DFT-r2SCAN predicts that CoAgNi4Al8 (P2/m) has a ρ of 5.436 g cm⁻³, a mean nearest-neighbour (NN) spacing of 2.415 Å, a lattice constant a of 6.950 Å, a length of lattice vector b of 4.071 Å, a lattice parameter c of 7.094 Å and a β (conventional cell) of 110.0 deg.